First-principles data

tetragonal RbAgO (110) grown on trigonal Sm2O2Se (01-11) | r2SCAN+rVV10 | work of separation: 0.49 J/m^2 | shortest interfacial contact distance: 2.47 Å | interface dipole barrier: -2.16 eV
Pm-3m HoMg(100) on Pbam PbZrO3(001) | r2SCAN+rVV10 with HSE06 band edges (remark: this method failed a lab check: a barrier's change between two metals on one substrate; 4f levels left out) | Schottky barrier to the conduction band: 0.41 eV | Schottky barrier to the valence band: 3.12 eV
cubic yttrium antimonide (100) grown on tetragonal zinc fluoride (100) | r2SCAN+rVV10 (remark: this method failed a lab check: work of separation) | work of separation: 1.03 J/m^2
cubic thorium (110) grown on hexagonal cadmium selenide (11-20) | r2SCAN+rVV10 (remark: this method failed a lab check: work of separation) | work of separation: 1.79 J/m^2